At the r²SCAN+SOC level, TiVGe₄ (F222) shows a ΔHf of -0.25 eV per atom.

At the optB86b-vdW level, Mg₃RhGa₂ (Immm) (remark: doubtful: it includes the strain energy of another functional's geometry) shows a ΔHf of -0.34 eV per atom.